Calculated properties

We ran r2SCAN on a neutral Ge-on-S antisite (Ge(S)) (next to 1 Cr, 1 Cu and 2 Ge) in CuCrGeS4 in C2/m, monoclinic (28-atom cell) (remark: doubtful: the moment doesn't fit the electron count, so bands are partly filled on this k-mesh) and found that its net magnetic moment of the simulation cell (spin only) is 1.232 μB and its maximum atom-resolved spin moment is 2.891 μB.

When O at the N position (O(N)) (site 2 of 3) in Zr3Nb2MoN6 in P-6m2, hexagonal (4.17% O) is calculated with optB86b-vdW, the density of electronic states g(E) within roughly 0.4 eV on either side of the Fermi level is 0.439 states/eV per atom.